Relaxed structures from a DFT study of Ta(CH3NCH2)(N(CH3)2)4 adsorbed on N-terminated ε-TaN(10-11)

They can include metastable forms and reference structures, such as a clean host or a free molecule. Learned potentials proposed many of the starting structures, and made any amorphous part.

A slab (C10H29N89Ta85), relaxed in rev-vdW-DF2 with the first 98 atoms held:
213
Lattice="14.9646 0 0 -5.2147 13.088 0 0 0 27.5" pbc="T T F"
N 11.251 1.442 6
N 1.955 3.312 6
N 7.623 5.182 6
N -1.673 7.051 6
N 3.996 8.921 6
N 9.664 10.791 6
N 0.368 12.661 6
Ta 7.607 0.112 6.553
Ta 13.276 1.981 6.553
Ta 3.98 3.851 6.553
Ta 9.648 5.721 6.553
Ta 0.352 7.59 6.553
Ta 6.02 9.46 6.553
Ta -3.276 11.33 6.553
N 3.023 0.073 6.961
Ta 1.599 1.541 6.961
N 8.692 1.943 6.961
Ta 7.267 3.411 6.961
N -0.604 3.812 6.961
Ta -2.029 5.281 6.961
N 5.064 5.682 6.961
Ta 3.64 7.15 6.961
N 10.732 7.552 6.961
Ta 9.308 9.02 6.961
N 1.436 9.422 6.961
Ta 0.012 10.89 6.961
N 7.105 11.291 6.961
Ta 5.68 12.76 6.961
Ta 4.886 1.101 7.369
Ta 10.555 2.971 7.369
Ta 1.259 4.841 7.369
Ta 6.927 6.711 7.369
Ta -2.369 8.58 7.369
Ta 3.3 10.45 7.369
Ta 8.968 12.32 7.369
N -0.182 1.239 7.922
N 5.487 3.109 7.922
N 11.155 4.979 7.922
N 1.859 6.848 7.922
N 7.527 8.718 7.922
N -1.769 10.588 7.922
N 3.9 12.457 7.922
N 6.716 0.673 8.447
N 12.385 2.542 8.447
N 3.089 4.412 8.447
N 8.757 6.282 8.447
N -0.539 8.151 8.447
N 5.129 10.021 8.447
N -4.167 11.891 8.447
Ta 8.741 1.212 9
Ta -0.555 3.081 9
Ta 5.113 4.951 9
Ta 10.782 6.821 9
Ta 1.486 8.69 9
Ta 7.154 10.56 9
Ta -2.142 12.43 9
Ta 12.029 0.772 9.408
N 4.157 1.173 9.408
Ta 2.733 2.641 9.408
N 9.826 3.043 9.408
Ta 8.401 4.511 9.408
N 0.529 4.912 9.408
Ta -0.895 6.381 9.408
N 6.198 6.782 9.408
Ta 4.773 8.251 9.408
N -3.098 8.652 9.408
Ta 10.442 10.12 9.408
N 2.57 10.521 9.408
Ta 1.146 11.99 9.408
N 8.239 12.391 9.408
Ta 0.352 0.332 9.816
Ta 6.02 2.201 9.816
Ta 11.689 4.071 9.816
Ta 2.393 5.941 9.816
Ta 8.061 7.811 9.816
Ta -1.235 9.68 9.816
Ta 4.433 11.55 9.816
N 10.248 0.469 10.369
N 0.952 2.339 10.369
N 6.62 4.209 10.369
N 12.289 6.078 10.369
N 2.993 7.948 10.369
N 8.661 9.818 10.369
N -0.635 11.688 10.369
N 7.85 1.772 10.894
N -1.446 3.642 10.894
N 4.223 5.512 10.894
N 9.891 7.382 10.894
N 0.595 9.251 10.894
N 6.263 11.121 10.894
N -3.033 12.991 10.894
Ta 4.206 0.442 11.447
Ta 9.875 2.312 11.447
Ta 0.579 4.181 11.447
Ta 6.247 6.051 11.447
Ta -3.049 7.921 11.447
Ta 2.619 9.79 11.447
Ta 8.288 11.66 11.447
Ta 3.888 3.734 11.844
Ta 9.55 5.602 11.846
N 1.666 6.003 11.841
Ta 2.293 13.085 11.849
N 14.572 0.402 11.867
Ta 13.164 1.877 11.873
N 5.296 2.261 11.858
N 10.969 4.139 11.86
Ta 0.25 7.474 11.853
N 7.341 7.869 11.854
Ta 5.929 9.342 11.851
N -1.957 9.744 11.858
Ta -3.371 11.216 11.851
N 3.712 11.618 11.858
Ta 1.476 1.429 12.277
Ta 7.153 3.298 12.262
Ta 12.821 5.17 12.276
Ta 3.532 7.044 12.261
Ta 9.199 8.907 12.262
Ta -0.101 10.779 12.265
Ta 5.572 12.663 12.272
N 11.364 1.583 12.799
N 2.104 3.443 12.783
N 7.764 5.313 12.79
N -1.539 7.19 12.792
N 4.137 9.056 12.793
N 9.81 10.929 12.799
N 0.508 12.792 12.794
N 3.3 0.966 13.338
N 8.964 2.832 13.319
N 5.347 6.574 13.332
N 11.015 8.436 13.32
N 1.721 10.314 13.332
N -0.31 4.679 13.383
N 7.393 12.163 13.397
Ta 5.371 1.6 13.933
Ta 11.015 3.467 13.93
Ta 1.779 5.347 13.893
Ta 7.425 7.206 13.935
Ta -1.866 9.077 13.932
Ta 3.789 10.959 13.931
Ta 9.462 12.795 13.933
Ta 6.97 10.328 14.248
Ta 8.549 1.042 14.252
N 0.767 1.551 14.338
N 6.433 3.415 14.324
Ta 4.947 4.778 14.264
N 12.087 5.292 14.309
Ta 10.602 6.649 14.269
N 2.814 7.17 14.318
Ta 1.318 8.518 14.261
N 8.493 9.009 14.322
N -0.818 10.897 14.323
Ta -2.308 12.257 14.275
N 4.828 12.768 14.292
Ta -0.687 2.944 14.39
Ta 11.938 0.672 14.646
Ta 2.647 2.622 14.599
Ta 8.323 4.474 14.589
Ta -0.942 6.354 14.604
Ta 4.702 8.216 14.588
Ta 10.4 10.065 14.59
Ta 1.072 11.958 14.594
N 3.19 4.462 15.142
N 6.795 0.697 15.157
N 8.85 6.298 15.16
N -0.422 8.183 15.161
N 5.219 10.045 15.153
N -4.048 11.896 15.166
N 12.386 2.608 15.312
C 13.603 0.17 16.167
H 0.229 5.441 16.192
H 14.247 1 16.51
H 8.87 12.315 16.457
H 9.87 0.523 16.61
N -0.449 3.451 16.619
H -1.613 5.227 16.595
N 12.228 0.237 16.688
C -0.579 4.891 16.81
H 1.661 3.748 16.861
H 10.42 4.723 16.89
H 8.563 1.69 16.956
H 1.112 2.035 16.961
C 0.847 3.079 17.209
H 7.054 11.262 17.168
H 11.473 6.108 17.28
C 9.425 1.141 17.396
Ta 12.304 2.437 17.409
H 5.56 12.092 17.618
C 6.648 12.21 17.566
C 11.001 5.191 17.698
H -0.36 5.217 17.84
N 10.372 2.082 17.974
H 9 0.466 18.166
N 12.004 4.269 18.213
H 0.119 0.792 18.264
H 0.824 3.162 18.313
H 10.303 5.531 18.487
H 8.765 3.345 18.553
H 7.043 12.367 18.582
N 13.302 1.699 19.011
C 9.623 2.804 19
C 14.514 0.91 19.187
H -1.982 5.853 19.222
C 12.622 4.824 19.408
H 10.243 3.527 19.537
H 9.05 12.983 19.555
H 9.202 2.092 19.735
H -1.494 4.21 19.737
H 0.21 1.372 19.946
H 11.893 4.898 20.242
C 12.584 1.691 20.289
H 11.703 2.337 20.272
H 12.253 0.668 20.552
H 13.249 2.043 21.101
